Calculated properties

Calculations on a vanadium substitutional on Si in 3C-silicon carbide (F-43m) (total magnetic moment 1 μB for q = 0 and 2 μB for q = -1) with r2SCAN (remark: one charge would lose its carrier to a band; such barriers missed their lab check, and real ones can be far lower) yield a classical electron capture barrier at charge 0 from the configuration coordinate diagram of 0.14 eV, a nonradiative electron capture barrier in the Marcus approximation, charge state 0 before capture of 0.14 eV, a classical hole trapping barrier from configuration-coordinate potential energy curves, defect charge -1 before capture of 2.01 eV and a hole capture barrier from Marcus theory (initial charge state -1) of 2.04 eV.
With HISS, we obtain for a C substitutional on O paired with a missing O atom in beta-gallium oxide (at O sites with 4 Ga neighbors (average 2.01 Å) and 3 Ga neighbors (average 1.87 Å), spin moment 1 μB in the -1 charge state and 0 μB in the -2 charge state, with the -1 charge state in a metastable structure) (remark: one charge is never the lowest (negative U); the host also self-traps holes; from an extrapolated curve; such barriers missed their lab check, and real ones can be far lower) a classical hole trapping barrier from configuration-coordinate potential energy curves, defect charge -2 before capture of 2.23 eV.
Calculations on a Ta substitutional on Hf paired with an interstitial H atom in baddeleyite-type hafnium oxide (total magnetization (μB): 1 for q = +1, 0 for q = 0, metastable minimum for q = +1) with HSE06 (remark: one charge is never the lowest (negative U); a lower electronic state was found; one vibration describes it poorly; the host also self-traps holes; such barriers missed their lab check, and real ones can be far lower) yield a classical hole trapping barrier from configuration-coordinate potential energy curves, defect charge 0 before capture of 0.23 eV and a hole capture barrier from Marcus theory (initial charge state 0) of 0.01 eV.
With HISS, we obtain for a Ga substitutional on Al paired with an interstitial H atom in α-alumina (R-3c) (total magnetic moment 0 μB for q = -1 and 1 μB for q = -2) (remark: such barriers missed their lab check, and real ones can be far lower) a classical electron capture barrier at charge -1 from the configuration coordinate diagram of 0.15 eV.
With r2SCAN, we obtain for a substitutional Zn dopant paired with an interstitial C atom in silicon (Si) (total magnetization (μB): 0 for q = 0, 1 for q = -1, metastable minimum for q = 0) (remark: the same atoms are lower as another defect; such barriers missed their lab check, and real ones can be far lower) a classical electron capture barrier at charge 0 from the configuration coordinate diagram of 0.67 eV, a nonradiative electron capture barrier in the Marcus approximation, charge state 0 before capture of 0.56 eV, a classical hole trapping barrier from configuration-coordinate potential energy curves, defect charge -1 before capture of 0.61 eV and a hole capture barrier from Marcus theory (initial charge state -1) of 0.43 eV.
With HISS, we obtain for a F substitutional on O paired with a missing O atom in alpha-quartz silica (P3<sub>2</sub>21) (total magnetization (μB): 1 for q = +2, 0 for q = +1, metastable minimum for q = +2) (remark: one charge is never the lowest (negative U); the pair isn't bound at some charges; such barriers missed their lab check, and real ones can be far lower) a classical hole trapping barrier from configuration-coordinate potential energy curves, defect charge +1 before capture of 0.34 eV.